Simulation summary

r2SCAN+rVV10 with HSE06 band edges predicts that orthorhombic TlAgTe(100) deposited on cubic C(100) has a valence-band edge of the film above that of the substrate of 0.922 eV and a conduction-band edge of the film above that of the substrate of -3.50 eV.